| Crystal | Case | Method | Result |
|---|---|---|---|
| Cu$_{2}$WS$_{2}$Se$_{2}$ | freestanding sheet, under an in-plane biaxial strain of +0.8% | DFT (PBE) | average nearest-neighbor distance 2.306 angstrom; z$_{max}$ − z$_{min}$ of the atomic positions 2.701 angstrom; shortest Se nearest-neighbour distance 2.381 angstrom; longest Se bond length in the first coordination shell 2.469 angstrom |
| perovskite cesium cadmium fluoride | +2% biaxial (001) strain at constant perpendicular cell length | DFT (PBEsol) | average nearest-neighbor distance 2.437 angstrom; shortest Cs nearest-neighbour distance 3.183 angstrom; longest Cs bond length in the first coordination shell 3.215 angstrom |